TiO₂ in the rutile structure with Al on 2 of the Ti sites and F on 2 of the O sites in 8 formula units (lowest-energy arrangement identified, zero stress, space group Cm (No. 8), axes of the ideal rutile cell with a ≤ b) was studied in r²SCAN+rVV10 (remark: not checked against measurements), where its lattice constant a equals 4.567 Å, its lattice constant b equals 4.567 Å, its lattice constant c equals 2.918 Å, its volume per formula unit equals 30.41 Å³ and its largest deviation of a cell angle from 90° equals 1.8 degrees.
Within r²SCAN+rVV10//rev-vdW-DF2, Rh(211) with adsorbed CCHCHCO (remark: the same calculation in rev-vdW-DF2 missed its lab check; the slab's lower magnetic state isn't used) is found to have a formation energy (against CH4(g), H2O(g) and H2(g)) of 4.39 eV.
Within RPBE//rev-vdW-DF2, Si₃H₈ on Si-precovered (8.8 nm⁻²), Si-terminated C54-TiSi₂(111) (slab area 1.36 × 10⁻¹⁴ cm² per cell) (remark: the same calculation in rev-vdW-DF2 missed its lab check on clean surfaces; an adsorbed state may be short-lived; it may split as it lands; it binds differently on the clean surface) is found to have a change in adsorption energy from the clean surface (positive if weaker) of -0.09 eV.
Within PW6B95-D3(BJ)//ωB97X-D3(BJ), the reactant complex of the gas-phase abstraction Ir(acac)(cod) + OH → Ir(cyclo[CH2CH2CHCHCH2CHCHCH])(acac) + H2O (doublet; acac: acetylacetonate, cod: 1,5-cyclooctadiene) (remark: not checked against measurements) is found to have an enthalpy at 298 K relative to the separated reactants of -133.5 kJ/mol.
The band of the symmetric C-H stretch of CH3 bonded to O (2 modes per cell) at the reacting site after the step O-H* + Si(nPr)(OMe)3 → O-Si(nPr)(OMe)2* + MeOH on amorphous SiO2 with 4.1 OH per nm² (1.5 nm² cell) was studied in GGA-PBEsol (remark: not checked against measurements; one small patch, and a learned potential made the glass; the product may have lower forms; rough, from few k-points), where its infrared intensity (per cell, summed over both in-plane directions) equals 52 km/mol.
Si(CH₃)₂(OH)–OSi(OH)₃ + HF (aqueous Si–O cleavage, low-k organosilicate cluster model) (plus 3 explicit H2O, etchant conc. 1 M, proceeding associatively) was studied in ωB97M-V/SMD//B3LYP-D4 (remark: this method missed its lab check), where its Gibbs energy of the reactant complex relative to the separated reactants (25 °C) equals 13.7 kJ/mol, its Gibbs energy of the first transition state relative to the separated reactants (Si-F forms, 25 °C) equals 84.6 kJ/mol, its Gibbs energy of the intermediate relative to the separated reactants (adduct, 25 °C) equals 69.5 kJ/mol, its Gibbs energy of the second transition state relative to the separated reactants (Si-O breaks and H transfer, 25 °C) equals 76.4 kJ/mol and its Gibbs energy of the product complex relative to the separated reactants (25 °C) equals 7.4 kJ/mol.
The reaction O-H* + MoCl5 → O-MoCl4* + HCl at a full inhibitor layer of aniline (bound by aniline + OH* → C6H6N* + H2O; 4.2 per nm²), less one molecule per cell, on amorphous HfO₂ surface with an OH density of 6.7 nm⁻² (surface cell area 1.19 nm², p = 10 Pa) was studied in transition-state theory on r²SCAN+rVV10 (remark: not checked against measurements; one patch of a glass that a learned potential made; with estimated vibrations), where its Arrhenius activation energy of the reaction from the adsorbed state (400 °C) equals 0.86 eV, its log10 of the prefactor of the reaction from the adsorbed state in s⁻¹ (400 °C) equals 13.5, its log10 of the rate constant of the reaction from the adsorbed state in s⁻¹ (400 °C) equals 7.0 and its log10 of the reaction probability per collision (400 °C) equals 0.0.
Within r²SCAN, a lattice vacancy (VSi) in Si (lowest-energy configuration for each charge state) is found to have an isotropic principal value of the elastic dipole (positive if it expands the crystal) (charge +2, Fermi level at the valence band top) of -2.6 eV.
BaPd₂P₄ (I4/mmm, tetragonal) (r2SCAN-optimized geometry) was studied in r²SCAN + Boltzmann transport with a constant mean free path (remark: not checked against measurements), where its transverse orbital magnetoresistance Δρ/ρ (averaged over three axes, with field times mean free path at 100 T nm) equals 3.1 %, its transverse orbital magnetoresistance Δρ/ρ (averaged over three axes, with field times mean free path at 1000 T nm) equals 88 %, its longitudinal orbital magnetoresistance Δρ/ρ (averaged over three axes, with field times mean free path at 100 T nm) equals 0.93 % and its longitudinal orbital magnetoresistance Δρ/ρ (averaged over three axes, with field times mean free path at 1000 T nm) equals 20 %.
Within RPBE//rev-vdW-DF2, ring opening of adsorbed cyclo[CCCH(O)CHCHCH] to CHCHCHCCCHO* on Mo(110) is found to have an activation barrier from the adsorbed reactant of 0.93 eV.
The model's 72 O atoms bonded to two Si in the amorphous SiO2 in a stack of SiO2 on Si3N4 (model 2) was studied in PBEsol on HSE06 geometries (remark: atoms' shifts narrowly missed their lab check; one small model of the interface), where its mean initial-state O 1s binding-energy shift (relative to the mean line inside the amorphous SiO2) equals -0.03 eV, its lowest initial-state O 1s binding-energy shift (relative to the mean line inside the amorphous SiO2) equals -0.43 eV and its highest initial-state O 1s binding-energy shift (relative to the mean line inside the amorphous SiO2) equals 0.44 eV.
gaseous MoH(CH3O)(CO)5 was studied in ωB97X-D3(BJ), where its dipole moment equals 0.76 D.
An O atom (bonded to 1 In, 1 Ga and 1 Zn; 3.50 Å from the defect) at an O vacancy (charge 0; the missing O was bonded to 2 In, 1 Ga and 1 Zn; nearest metals Zn at 1.8 Å, Ga at 1.9 Å, In at 2.6 Å, In at 2.6 Å and Ga at 3.3 Å) in a-InGaZnO₄ at a low density of 4.75 g/cm³ was studied in r²SCAN (remark: not checked against measurements; a learned potential made the glass; with the core hole its sign may differ), where its initial-state O 1s binding-energy shift (relative to its element's mean in the defect-free film) equals -0.31 eV and its initial-state O 1s binding-energy shift (relative to the same atom without the defect) equals -0.16 eV.
Within LAK on r²SCAN geometries, GaN (P63mc) with Si on 2.78% of the Ga sites (1.2×10²¹ cm⁻³) (periodic array of neutral dopants, at the undoped r2SCAN lattice, no spin-orbit coupling) (remark: the same calculation in HSE06 missed its lab check) is found to have a rise of the absorption edge (undoped host with as many electrons in rigid bands) of 1.488 eV, an optical effective mass (undoped host with as many electrons in rigid bands) of 0.460 m_e and a unscreened plasma energy (undoped host with as many electrons in rigid bands) of 1.91 eV.
N solute atom at the [001] symmetric tilt Σ5 (310) grain boundary in face-centred cubic Ir (solute coverage of one atom per 0.94 nm²) was studied in RPBE (remark: the same calculation in r2SCAN missed its lab check), where its segregation energy from an interstitial site in bulk Ir (negative if bound) (most stable site) equals -1.42 eV.
Within r²SCAN+rVV10, the reaction Si-O + H2O → Si-OH + H-O of one molecule with one Si-O bond in FSG (SiOF) with 7 at.% F (modeled as Si₃₆F₈O₆₈) (one site selected for a low-lying transition state and product, d(Si–O) = 1.63 Å, ∠Si–O–Si = 123°, attacked Si with 4 O neighbors, leaving O with 2 Si) (remark: barely checked against measurements; the glass is a bond-switching model; probably about 0.2 eV too low, to judge by coupled cluster on molecules) is found to have a transition-state energy (relative to the free gas and the empty glass) of 0.47 eV and an activation barrier (from the molecule's lowest state beside the bond) of 0.89 eV.